Task: estimate the HSE06 ΔSCF on r2SCAN geometries result for an In atom (neighbours O at 2.11, 2.16, 2.18, 2.30, 2.45 and 2.47 Å; nearest metal Zn at 2.95 Å) in amorphous ternary oxide containing indium and zinc in a mole ratio of 1 to 1 (no defects, quench #3) (remark: not checked against measurements; a learned potential made the glass).
Answer: indium 3d core-level binding energy minus its mean value in the film without defects 0.63 eV